{"compound": "orthorhombic Al2GaN2As", "space_group": "Imm2, orthorhombic", "method": "r²SCAN", "formation energy [eV per atom]": -0.82}
{"compound": "Ga3P2As", "space_group": "P-4m2", "system": "+2.25% uniaxial strain along [100]", "method": "PBE0@PBE", "theoretical lowest direct bandgap [eV]": 2.488}
{"compound": "monoclinic ZrS2", "space_group": "P21/c, monoclinic", "method": "LDA", "formation energy [eV per atom]": -1.76, "measured": "ZrS2 (P-3m1): formation enthalpy = -135.3 kcal/mol, or -1.956 eV/atom (298 K)"}
{"compound": "rock salt BaTe", "method": "GGA-PBE", "Hill shear modulus [GPa]": 16.59, "aggregate Young's modulus Y (VRH) [GPa]": 41.71, "elastic stiffness constant C11 [GPa]": 66.96, "elastic stiffness constant C12 [GPa]": 9.49, "elastic stiffness constant C44 [GPa]": 11.29}
{"compound": "Ti2CS2", "space_group": "I4/mmm", "system": "+1% biaxial strain in the (001) plane, other dimensions held", "method": "PBE+D3(BJ)", "theoretical bandgap [eV]": 0.00}
{"compound": "rhombohedral ordered Cs0.5Rb0.5Br", "space_group": "R-3m, rhombohedral", "method": "GGA-PBE", "density ρ [g/cm3]": 3.353, "average nearest-neighbor distance [Å]": 3.573, "unit-cell edge length a [Å]": 5.092, "cell length c [Å]": 25.01, "⟨dNN⟩ (Br site, 6-fold coordination) [Å]": 3.605}
{"compound": "orthorhombic Al2MoTi", "space_group": "Pmmm, orthorhombic", "method": "TPSS", "density of states N(E) averaged over approximately EF ± 0.2 eV [states/eV per atom]": 0.547, "average Fermi velocity [10⁵ m/s]": 4.056}
{"compound": "rhombohedral FeBiO3", "system": "+3.6% biaxial strain parallel to (0001)", "method": "PET-OMat-S (machine-learned potential)", "strain energy [meV per atom]": 28.58, "mean in-plane stress (negative in compression) [GPa]": 9.232}
{"compound": "CrAgP2Se6", "system": "sheet, in-plane uniaxial ε = +1.2%, ⊥ shortest lattice translation", "method": "GGA-PBEsol", "ionization energy [eV]": 5.38}
{"compound": "orthorhombic Si2GeO6", "space_group": "C222, orthorhombic", "system": "under 10 GPa", "method": "GGA-PBEsol", "maximum distance from O to its first-shell neighbors [Å]": 1.712, "ΔV/V0 [%]": -8.035}
{"compound": "Sr2TiSnO6", "space_group": "Pmm2", "system": "on the lattice of Ba2TiSnO6", "method": "HSE", "theoretical bandgap [eV]": 3.79}
{"compound": "monoclinic ordered Zr0.5Ti0.5Si2", "space_group": "P2/c, monoclinic", "method": "AM05", "density of states N(E) averaged over approximately EF ± 0.4 eV [states/eV per atom]": 0.358}
{"compound": "orthorhombic NbScSr2O6", "space_group": "Amm2, orthorhombic", "system": "-3% biaxial strain parallel to (010)", "method": "MACE-MPA-0 (machine-learned potential)", "strain energy [meV per atom]": 20.73, "mean in-plane stress (negative in compression) [GPa]": -8.247}
{"compound": "tetragonal ZnNiMn2", "space_group": "P4/mmm, tetragonal", "system": "+2% [100] uniaxial strain", "method": "r2SCAN+rVV10", "net magnetization [Bohr magnetons per atom]": 2.11}
{"compound": "hexagonal ordered W0.25Mo0.75Te2", "space_group": "P-6m2, hexagonal", "system": "+3% [1-100] uniaxial strain", "method": "LDA", "remark": "doubtful", "electron effective mass m* [m_e]": 0.84}
{"compound": "zinc blende Sn0.5Ge0.5", "method": "PW91", "remark": "doubtful", "density of states N(E) averaged over approximately EF ± 0.2 eV [states/eV per atom]": 0.041}
{"compound": "trigonal AlGa2N3", "space_group": "P3m1, trigonal", "method": "GLLB-SC", "electron effective mass m* [m_e]": 0.25}
{"compound": "orthorhombic VCrO4", "space_group": "Cmcm, orthorhombic", "system": "-0.5% [001] uniaxial strain", "method": "PBE+U", "net magnetization [Bohr magnetons per atom]": 0.50}
{"compound": "tetragonal Hf2PbBaO6", "space_group": "P4/mmm, tetragonal", "method": "GGA-PBEsol", "Hill shear modulus [GPa]": 98.61, "aggregate Young's modulus Y (VRH) [GPa]": 249.5, "elastic stiffness constant C11 [GPa]": 347.9, "elastic stiffness constant C12 [GPa]": 93.69, "elastic stiffness constant C13 [GPa]": 89.54}
{"compound": "tetragonal Sn2Rh4GdGe4", "space_group": "I-42m, tetragonal", "method": "PBE+U", "unit-cell edge length a [Å]": 6.909, "cell length c [Å]": 8.846}
{"compound": "monoclinic Zn4ScNaAs4", "space_group": "P2/m, monoclinic", "method": "HSE", "theoretical bandgap [eV]": 0.46}
{"compound": "cubic AgCr2Te4", "space_group": "Fd-3m, cubic", "method": "revTPSS", "theoretical bandgap [eV]": 0.00}
{"compound": "monoclinic Ga4SbP3As2", "space_group": "Cm, monoclinic", "method": "GGA-PBEsol", "atomic volume [Å^3/atom]": 22.7}
{"compound": "monoclinic Mn4ScB3O10", "space_group": "Cm, monoclinic", "method": "r²SCAN", "maximum site-projected spin moment [μB]": 4.570}
{"compound": "monoclinic AlPS2Te2", "space_group": "C2, monoclinic", "method": "PBE+D3", "formation energy [eV per atom]": -0.30}
{"compound": "In3Cu5O4", "space_group": "Cm", "method": "GGA-PBEsol", "atomic volume [Å^3/atom]": 15.5}
{"compound": "trigonal Al3NP2", "space_group": "P3m1, trigonal", "system": "(0001) biaxial strain, ε∥ = +3%, ε⊥ = 0", "method": "r²SCAN", "remark": "without LO-TO splitting", "top zone-centre optical mode [1/cm]": 674}
{"compound": "orthorhombic Ti2HfBa3O9", "space_group": "Amm2, orthorhombic", "system": "under uniaxial strain of +2.4% in the [001] direction, other dimensions fixed", "method": "r²SCAN", "electron effective mass m* [m_e]": 0.96}
{"compound": "orthorhombic NbBiO4", "space_group": "Pmn21, orthorhombic", "method": "HSE06@PBE", "theoretical bandgap [eV]": 4.81, "measured": "NbBiO4 (phase not stated): band gap = 2.6 eV"}
{"compound": "orthorhombic VWO4", "space_group": "Cmmm, orthorhombic", "system": "-0.5% [010] uniaxial strain", "method": "GGA-PBE", "maximum distance from O to its first-shell neighbors [Å]": 2.023, "mean strain normal to the load axis [%]": 0.101}
{"compound": "B8 AlP", "method": "PET-OMAD-S (machine-learned potential)", "atomic volume [Å^3/atom]": 15.9}
{"compound": "CuInSe2", "space_group": "R3m", "system": "-2.25% biaxial strain in the (10-10) plane", "method": "PBE+D2", "density of states N(E) averaged over approximately EF ± 0.2 eV [states/eV per atom]": 0.132}